DFT results

Formula; Symmetry; Case; Theory; Remark; CQ(⁶⁹Ga) [MHz]; Site spin magnetisation (Voronoi-cell integration) [electrons]
wurtzite gallium(III) nitride; P63mc, #186; interstitial Ru, charge +1, spin 1/2, about Cs symmetry, nucleus: Ga with 4 N at 1.90 to 1.94 Å, 4.2 Å from the atom with the most spin; PBEsol on HSE06 geometries; this charge is never the stable one; 2.85; 0.028
beta-gallium(III) oxide; C2/m, #12; In dopant on a Ga site next to a Li dopant on a Ga site, charge -1, spin 1/2, on the Ga site with 4 O at a mean 1.84 Å and the Ga site with 6 O at a mean 2.00 Å, about C1 symmetry, nucleus: Ga with 6 O at 1.84 to 2.12 Å, 4.21 Å from the atom with the most spin; PBEsol on HSE06 geometries; -; -22.8; 0.000